ωB97M-V//r2SCAN+rVV10 run on amorphous SiO2 with an OH coverage of 4.1 nm⁻², etch step (*O)2SiF2 + HF(g) + NH3(g) → (*O)SiF3 + *OH + NH3(g) (HF breaking the Si-O back bond, with NH3 as the proton's relay; once the site has reacted with 1 HF), Si site, starting bonds (Å): F 1.57, F 1.57, O 1.61, O 1.61, cell 1.45 nm² (remark: not checked against measurements; a proton is already shared or passed in the adsorbed state; one patch of a glass that a learned potential made; one site of one small amorphous model; the surface is metastable, as it has a lower form) finished: total adsorption energy of both molecules before reaction, negative if bound = -1.44 eV
rev-vdW-DF2//r2SCAN+rVV10 run on β-Si3N4(0001) surface with 6.0 OH groups and 6.0 NH groups per nm², etch step (*N)2(*NH)Si(OH) + HF(g) + HF(g) → (*N)(*NH)SiF(OH) + *NH + HF(g) (HF breaking the Si-N back bond (to *N), with a second HF as the proton's relay), simulation cell of 1.50 nm² (remark: not checked against measurements; the surface is metastable, as it has a lower form) finished: total adsorption energy of the two co-adsorbed reactants (negative for exothermic adsorption) = -1.10 eV, relative energy of the separated products (separated reactants = 0) = 0.07 eV, net energy change from separated reactants to separated products at the best site located = -0.22 eV, energy change on forming the adsorbed products from the separated reactants = -0.47 eV